Computed values

formula & space group & case & method & remark & isotropic ¹⁷⁷Hf hyperfine coupling a [MHz] & axial ¹⁷⁷Hf hyperfine coupling b (A∥ = a + 2b) [MHz] \\
\hline
HfO2 & Pca21 & C on O's site next to a vacancy of O, charge +1, spin 1/2, on the O site with 4 Hf at a mean 2.18 Å and the O site with 4 Hf at a mean 2.18 Å, about C1 symmetry, nucleus: Hf with 6 O at 2.06 to 2.25 Å and 1 C at 2.32 Å, 2.32 Å from the atom with the most spin & hybrid DFT (HSE06) & this charge is never the stable one; the electron may be partly the host's own; the isotropic part lacks core polarization & 64.8 & 6.47 \\